The (10-10) facet of Fe₃As (space group P6₃/mmc, no. 194) (film thickness 4.3 Å) was studied in PET-OMat-S (machine-learned potential), where its surface energy equals 0.99 J/m².
Within DFT (LDA), the (010) surface of Ag2TeS2Se (space group Cmc21) (8.4 Å film) (remark: doubtful: it includes the strain energy of another functional's geometry) is found to have a surface energy of 0.13 J/m².